Calculated properties

GaIrSrBa [R3m] / HSEsol / calculated band gap: 0.0 eV
BaSnS3 [C2/m] / HSEsol / calculated band gap: 1.5 eV
Pt2InSi2 [C2/m] / r2SCAN+rVV10 / calculated band gap: 0.0 eV
2H-copper(I) aluminate [P6_3/mmc] / DD-RSH-CAM / calculated band gap: 4.3 eV
Ga3InAsSb3 [Cm], at 1.5 gigapascals / TASK / calculated band gap: 0.0 eV
PdAlSrGe2 [I-4m2] / HSE06 / calculated band gap: 0.0 eV
Ga2MgSiN4 [I-42m], ε_biax = +3% in the (001) plane, all other strains zero / HSE06 / calculated band gap: 3.6 eV
RuCoCaGe2 [I-4m2] / HSE06 / calculated band gap: 0.0 eV
cinnabar mercury(II) telluride, ε_biax = +2% in the (11-20) plane, all other strains zero / PBEsol / calculated band gap: 0.3 eV [measured: unstrained HgTe (phase not stated): band gap = 0.0 eV (zero-gap material)]
NbHf2VC4 [Pmmm] / HSE12s / calculated band gap: 0.0 eV
Zn4O3S [I-42m], at 12 gigapascals / HSE06 / calculated band gap: 2.5 eV
Pb3Sn2SeTe4 [R-3m], +1.6% biaxial strain in the (11-20) plane, other dimensions held / HSE06 / calculated band gap: 0.6 eV
CdZnH2O2F2 [Pm] / HSE06 / calculated band gap: 4.1 eV
CdAgCl3 [C2/m] / HSE06 / calculated band gap: 3.4 eV
diyttrium triselenide (Y2Se3) [R-3c], lattice parameters set to La2Se3 values / B3PW91 / calculated band gap: 3.3 eV
ordered GaP0.75As0.25 [R-3m], lattice parameters set to In4P3As values / HSE12s / calculated band gap: 0.0 eV [measured: GaP0.75As0.25 (alloy, F-43m): band gap = 2.12 eV (300 K, indirect, single-crystal epitaxial film, optical measurement)]
SrBa2Te3 [P-3m1] / LDA / calculated band gap: 1.5 eV
CuSr2LiO4 [P4/mmm], lattice parameters set to LiSr2AgO4 values / HSE06 / calculated band gap: 1.8 eV
NbWSiN [Pmm2] / PBEsol+DMFT / calculated band gap: 0.0 eV
D022 vanadium trialuminide [I4/mmm], +1.6% [100] uniaxial strain, lateral dimensions fixed / HSE06 / calculated band gap: 0.0 eV
Mn6Co3MgO16 [P3m1] / PBEsol (remark: not the ground state) / calculated band gap: 0.0 eV
CuAcOTe [P4/nmm], ε_biax = +2% in the (001) plane / TM / calculated band gap: 1.0 eV
AlGa3InSb5 [R3m], ε_biax = -1% in the (0001) plane / HSE06 / calculated band gap: 0.5 eV
Ni2InSn [Cmcm] / PBEsol / calculated band gap: 0.0 eV
Al2NP [P3m1] / CAM-B3LYP / calculated band gap: 3.6 eV
KMgPCl6 [P312], +2.4% biaxial strain in the (10-10) plane / PBEsol0 / calculated band gap: 4.8 eV
InNbO4 [C2/m] / mBEEF / calculated band gap: 4.3 eV
ordered Sn0.375Si0.625 [R3m], at 8 gigapascals / HSE06 / calculated band gap: 0.6 eV
TlSrCsI6 [P312] / HSE06 / calculated band gap: 1.8 eV
ordered Al0.5Sc0.5N [C2/m], ε_biax = +1.5% in the (100) plane / r²SCAN / calculated band gap: 1.2 eV
BaAg2GeS4 [I222] / r²SCAN / calculated band gap: 1.1 eV [measured: BaAg2GeS4 (tetragonal, I-42m): band gap = 2.02 eV]
AcHgO6I [P312], -3% biaxial strain in the (0001) plane / HSE06 / calculated band gap: 3.3 eV